{"compound": "ErAgSn intermetallic", "space_group": "P63mc", "system": "p-type transport", "method": "HSE06", "300 K Seebeck coefficient when doped to 1e+18 carriers per cubic centimeter [μV/K]": -11, "300 K Seebeck coefficient when doped to 1e+19 carriers per cubic centimeter [μV/K]": -11, "300 K Seebeck coefficient when doped to 1e+20 carriers per cubic centimeter [μV/K]": -10, "300 K Seebeck coefficient when doped to 1e+21 carriers per cubic centimeter [μV/K]": 6}
{"compound": "Rb3AsO4", "space_group": "Pnma", "method": "r2SCAN", "√⟨u²⟩ per Cartesian component for Rb at 0 K [Å]": 0.052, "√⟨u²⟩ per Cartesian component for As at 0 K [Å]": 0.040, "√⟨u²⟩ per Cartesian component for O at 0 K [Å]": 0.073}
{"compound": "rutile MnO2", "experimental value": "density 5.043 g/cm³ (polianite (rutile type), X-ray diffraction)", "method": "r2SCAN+U", "energy above the hull (EAH) [meV/atom]": 0.0, "crystallographic density Dx [g/cm³]": 5.21}
{"compound": "Cu2AlBS4", "space_group": "I-4", "system": "conduction-band electrons", "method": "HSE06 + SOC", "900 K Seebeck coefficient when doped to 1e+18 carriers per cubic centimeter [μV/K]": -575, "900 K Seebeck coefficient when doped to 1e+19 carriers per cubic centimeter [μV/K]": -379, "900 K Seebeck coefficient when doped to 1e+20 carriers per cubic centimeter [μV/K]": -210, "900 K Seebeck coefficient when doped to 1e+21 carriers per cubic centimeter [μV/K]": -109}
{"compound": "ZnIrSbO6", "space_group": "P42nm", "method": "r2SCAN", "frequency of the highest phonon mode [cm-1]": 779, "centroid of the phonon DOS [cm-1]": 385, "first-moment Debye temperature [K]": 739, "largest phonon band gap [cm-1]": 64, "ZPE [meV/atom]": 71.6, "specific heat at constant volume at 298 K [J/g·K]": 0.348}
{"compound": "MoSb2O6", "space_group": "P-1", "method": "r2SCAN + SOC", "σ/τ (undoped, best-conducting axis, 900 K) [×10¹⁸ per Ω m s]": 0.00033, "undoped conductivity-to-relaxation-time ratio in the second most conductive principal direction at 900 K [×10¹⁸ per Ω m s]": 0.00017, "σ/τ (no doping, third principal direction, T = 900 K) [×10¹⁸ per Ω m s]": 7.6e-05}
{"compound": "Mg3MoO6", "space_group": "R3", "system": "holes", "method": "r2SCAN + SOC", "maximum power factor per unit relaxation time (PF/τ) at room temperature [×10¹⁰ W/(m K² s)]": 17, "maximum power factor per unit relaxation time (PF/τ) at 600 K [×10¹⁰ W/(m K² s)]": 27, "maximum power factor per unit relaxation time (PF/τ) at 900 K [×10¹⁰ W/(m K² s)]": 26}
{"compound": "Ce(HCO2)3", "space_group": "R3m", "method": "r2SCAN+U and HSE06", "εs": 7.6}